Simulation summary

SiP₄H₈ in P2₁/c, #14 was studied in r²SCAN+rVV10, where its electron effective mass m* equals 1.50 m0.
Within r²SCAN+rVV10, Se₂O₃F₂ in P-1, #2 is found to have an electron effective mass m* of 3.00 m0.